Simulation summary

At the r2SCAN level, Ca5Mg (space group Cmmm) shows a plasma energy ħω_p of 3.78 eV, a Fermi-surface rms average of v_F of 4.45 ×10⁵ m/s, a product of resistivity and mean free path of 16.6 ×10⁻¹⁶ Ω m², a lowest Drude plasma frequency of 3.50 eV, an ω_p,max of 3.99 eV and an electrical resistivity times electron mean free path (ρ·λ) for transport along the best axis of 15.1 ×10⁻¹⁶ Ω m². At the r2SCAN level, hexagonal Y3Rh2PdSn3 (space group P-62m) shows a plasma energy ħω_p of 3.49 eV, a Fermi-surface rms average of v_F of 5.09 ×10⁵ m/s, a product of resistivity and mean free path of 22.4 ×10⁻¹⁶ Ω m², a lowest Drude plasma frequency of 2.59 eV, an ω_p,max of 4.82 eV and an electrical resistivity times electron mean free path (ρ·λ) for transport along the best axis of 12.6 ×10⁻¹⁶ Ω m². At the r2SCAN level, CuGa (space group C2/m) shows a plasma energy ħω_p of 6.89 eV, a Fermi-surface rms average of v_F of 10.4 ×10⁵ m/s, a product of resistivity and mean free path of 11.4 ×10⁻¹⁶ Ω m², a lowest Drude plasma frequency of 6.17 eV, an ω_p,max of 7.48 eV and an electrical resistivity times electron mean free path (ρ·λ) for transport along the best axis of 9.97 ×10⁻¹⁶ Ω m². According to r2SCAN, BaIrInGe (space group P4/nmm) has a plasma energy ħω_p of 4.63 eV, a Fermi-surface rms average of v_F of 9.52 ×10⁵ m/s, a product of resistivity and mean free path of 23.8 ×10⁻¹⁶ Ω m², a lowest Drude plasma frequency of 1.26 eV, an ω_p,max of 5.59 eV and an electrical resistivity times electron mean free path (ρ·λ) for transport along the best axis of 16.6 ×10⁻¹⁶ Ω m². According to r2SCAN, monoclinic Ca2Ag2Au (space group C2/m) has a plasma energy ħω_p of 3.81 eV, a Fermi-surface rms average of v_F of 5.82 ×10⁵ m/s, a product of resistivity and mean free path of 21.4 ×10⁻¹⁶ Ω m², a lowest Drude plasma frequency of 3.67 eV, an ω_p,max of 3.91 eV and an electrical resistivity times electron mean free path (ρ·λ) for transport along the best axis of 19.6 ×10⁻¹⁶ Ω m². At the r2SCAN level, tetragonal Ti5RhPt2 (space group P-4m2) shows a plasma energy ħω_p of 3.41 eV, a Fermi-surface rms average of v_F of 3.26 ×10⁵ m/s, a product of resistivity and mean free path of 14.6 ×10⁻¹⁶ Ω m², a lowest Drude plasma frequency of 2.65 eV, an ω_p,max of 3.73 eV and an electrical resistivity times electron mean free path (ρ·λ) for transport along the best axis of 12.1 ×10⁻¹⁶ Ω m². According to r2SCAN, LaPtAl4Ge2 (space group R-3m) has a plasma energy ħω_p of 3.40 eV, a Fermi-surface rms average of v_F of 7.06 ×10⁵ m/s, a product of resistivity and mean free path of 31.9 ×10⁻¹⁶ Ω m², a lowest Drude plasma frequency of 2.33 eV, an ω_p,max of 3.83 eV and an electrical resistivity times electron mean free path (ρ·λ) for transport along the best axis of 25.3 ×10⁻¹⁶ Ω m². At the r2SCAN level, monoclinic Ca3Au4Ga7 (space group C2/m) shows a plasma energy ħω_p of 4.15 eV, a Fermi-surface rms average of v_F of 6.24 ×10⁵ m/s, a product of resistivity and mean free path of 19.2 ×10⁻¹⁶ Ω m², a lowest Drude plasma frequency of 3.29 eV, an ω_p,max of 5.04 eV and an electrical resistivity times electron mean free path (ρ·λ) for transport along the best axis of 13.6 ×10⁻¹⁶ Ω m². According to r2SCAN, orthorhombic Ca2RhIrGe2 (space group Ibam) has a plasma energy ħω_p of 2.84 eV, a Fermi-surface rms average of v_F of 3.78 ×10⁵ m/s, a product of resistivity and mean free path of 24.7 ×10⁻¹⁶ Ω m², a lowest Drude plasma frequency of 2.72 eV, an ω_p,max of 2.92 eV and an electrical resistivity times electron mean free path (ρ·λ) for transport along the best axis of 23.5 ×10⁻¹⁶ Ω m². At the r2SCAN level, rhombohedral LaHf2Zn9 (space group R-3m) shows a plasma energy ħω_p of 4.03 eV, a Fermi-surface rms average of v_F of 4.64 ×10⁵ m/s, a product of resistivity and mean free path of 15.1 ×10⁻¹⁶ Ω m², a lowest Drude plasma frequency of 3.94 eV, an ω_p,max of 4.21 eV and an electrical resistivity times electron mean free path (ρ·λ) for transport along the best axis of 14.4 ×10⁻¹⁶ Ω m². At the r2SCAN level, tetragonal Nb2IrPd (space group P4/mmm) shows a plasma energy ħω_p of 6.46 eV, a Fermi-surface rms average of v_F of 5.64 ×10⁵ m/s, a product of resistivity and mean free path of 7.09 ×10⁻¹⁶ Ω m², a lowest Drude plasma frequency of 5.43 eV, an ω_p,max of 6.93 eV and an electrical resistivity times electron mean free path (ρ·λ) for transport along the best axis of 6.19 ×10⁻¹⁶ Ω m². At the r2SCAN level, Y2ScRuGa3Ge2 (space group Amm2) shows a plasma energy ħω_p of 1.97 eV, a Fermi-surface rms average of v_F of 3.31 ×10⁵ m/s, a product of resistivity and mean free path of 44.4 ×10⁻¹⁶ Ω m², a lowest Drude plasma frequency of 1.66 eV, an ω_p,max of 2.36 eV and an electrical resistivity times electron mean free path (ρ·λ) for transport along the best axis of 31.9 ×10⁻¹⁶ Ω m².